DFT results

crystal, space group, case, functional, remark, result
a-SiO₂ functionalized with OH at 4.1 groups/nm², -, "C atom (bonded to H, C and N; one of 2 alike) of intact adsorbed 1,3-dimethylimidazol-2-ylidene, 0.69 nm⁻² coverage", r2SCAN ΔSCF on r2SCAN+rVV10 geometries, "not checked against measurements; one small patch, and a learned potential made the glass; the surface is metastable, as it has a lower form; at best metastable, as a reacted form is lower", "core-level C 1s binding-energy shift (relative to C bonded to H, C and N in gaseous IMe) 1.20 eV; initial-state part of the C 1s shift (relative to C bonded to H, C and N in gaseous IMe) 1.83 eV; final-state (screening) part of the C 1s shift (relative to C bonded to H, C and N in gaseous IMe) -0.63 eV"
amorphous SiOₓ (x = 1.5) containing one interstitial Ru atom, -, "charge state -1, averaged over the lowest-energy site in each cell", r2SCAN, the glass is a bond-switching model, total spin magnetic moment 1 Bohr magnetons
c-silicon, -, "V_Si-Liᵢ pair, charge +1, spin 1, about Cs symmetry, nucleus: Si with 4 Si at 2.35 to 2.36 Å, 3.65 Å from the atom with the most spin, mean of 2 alike", r2SCAN on HSE06 geometries, the isotropic part lacks core polarization, ²⁹Si isotropic hf coupling (Axx + Ayy + Azz)/3 -9.54 MHz; A_dip(²⁹Si) (A∥ = A_iso + 2A_dip) -2.27 MHz
"Cu₂O(100) surface bearing 5.6 bridging OH groups per nm², representing the native oxide of copper", -, "reaction Mo(C6H6)2 → C12H11Mo* + H* (by C-H scission), in-plane cell area 1.43 nm², pressure of the gas 10 Pa", transition-state theory on rev-vdW-DF2//r2SCAN+rVV10, this method missed its lab check on sticking probabilities; a lower path may exist; a structure isn't fully relaxed, "base-10 logarithm of the per-site forward rate in s⁻¹ at 250 °C, assuming no reverse reaction -6.8"
BeO (beryllium oxide), P6₃mc, "T2-type planar fault (I3) lying on (0001), repeat distance 52 Å", HSE06 on r2SCAN geometries, -, calculated BGN 0.060 eV; ΔEv relative to the perfect crystal 0.020 eV; CBM shift relative to the perfect crystal -0.039 eV; calculated Eg without the fault 9.564 eV
an 8-layer stack of WS2 in AbA BcB CaC AbA BcB CaC AbA BcB stacking, -, "sites lettered from the bottom, anions in capitals", r2SCAN+rVV10, -, unit-cell parameter frozen at the single-layer value 3.173 Å; potential step ΔV (upper minus lower vacuum) -383.3 mV; out-of-plane 2D polarisation (positive upwards) -3.394 pC/m
adsorbate-free W (110) facet, -, "N atom (in C2H6N; bonded to 2 C, and to 2 W of the surface; one of 2 alike) of reacted Sn(NMe2)4 (split into C4H12N2Sn (on W) and 2 × C2H6N (on W)), 0.88 nm⁻² coverage", r2SCAN+rVV10, other products may be lower, interatomic distance between bonded N and C atoms 1.47 Å; shortest N(adsorbate)–W(surface) bond length 2.15 Å; longest N–W bond length to the surface 2.28 Å; z coordinate relative to the highest non-hydrogen atom of the slab without adsorbate 1.9 Å
"hydroxylated monoclinic ZrO2(-111), with 4.5 bridging OH per nm²", -, "reaction O-H* + Ru(tmm)(CO)3 → O-Ru(CO)3(tmm·H)* (Ru(tmm)(CO)3 = tricarbonyl(trimethylenemethane)ruthenium) at a full inhibitor layer of aniline (bound by aniline + OH* → C6H6N* + H2O; 2.3 per nm²), 1.33 nm² cell", optB88-vdW//r2SCAN+rVV10, not checked against measurements, "reaction energy before product desorption, relative to the separated reactants -0.02 eV"